crystal, space group, functional, mean atomic volume [Å³/atom]
HfVAl, Cm, r2SCAN meta-GGA, 17.2
Ba2CrOsO6, R3m, r2SCAN meta-GGA, 13.3
Ba2BeH6, P3m1, r2SCAN meta-GGA, 15.8
scheelite-type CaSeO4, -, DFT (PBE), 12.9